Calculated properties

Q: What does GGA-PBEsol give for rock salt strontia?
A: The bulk modulus is 94 GPa.
In experiments on SrO (Fm-3m), the bulk modulus is 91 GPa (halite, 298 K, isothermal).

Q: What does GGA-PBEsol give for elemental silver (No. 225)?
A: The bulk modulus is 120 GPa.
Experimentally, Ag (Fm-3m) has a bulk modulus of 103 GPa (fcc, polycrystal).

Task: estimate the PET-OMAD-S (machine-learned potential) result for TaNb (P4/nmm).
Answer: bulk modulus 161 GPa

Task: estimate the GGA-PBEsol result for TaHf₂C₃ (No. 164).
Answer: bulk modulus 281 GPa

Task: estimate the GGA-PBEsol result for GaBPSb (No. 156) ((0001) biaxial strain, ε = +1.5%).
Answer: bulk modulus 82 GPa

Q: What does GGA-PBEsol give for NbTi3N4 (Cmmm)?
A: The bulk modulus is 309 GPa.

Q: What does PET-OMAD-S (machine-learned potential) give for LiMgPdCd (No. 216)?
A: The bulk modulus is 72 GPa.

Q: What does GGA-PBEsol give for Heusler ScPd2Al (Fm-3m)?
A: The bulk modulus is 146 GPa.

Task: estimate the GGA-PBEsol result for TaVN (No. 129).
Answer: bulk modulus 301 GPa

Q: What does GGA-PBE give for lithium fluoride (No. 225)?
A: The bulk modulus is 67 GPa.
When it is measured, the bulk modulus is 69.58 GPa (NaCl structure, 298 K, from single-crystal elastic constants).

Q: What does GGA-PBEsol give for rock salt rubidium iodide (No. 225) (P = 1 GPa)?
A: The bulk modulus is 16 GPa.
In the lab, RbI (rock-salt, Fm-3m) at ambient pressure shows a bulk modulus of 11.1 GPa.

Task: estimate the GGA-PBEsol result for zinc-blende ZnS (F-43m) (-1.2% biaxial strain in the (001) plane).
Answer: bulk modulus 83 GPa
As measured, unstrained ZnS (sphalerite, F-43m) has a bulk modulus of 77.1 GPa (298 K, adiabatic).